First-principles data

Within r2SCAN, 3C-SiC (F-43m) with As on 6.25% of the Si sites (3.0×10²¹ cm⁻³) (periodic array of neutral dopants, at the undoped r2SCAN lattice, no spin-orbit coupling) (remark: the same calculation in HSE06 missed its lab check) is found to have a calculated change in the band gap on doping (between the host-like band edges) of 0.002 eV.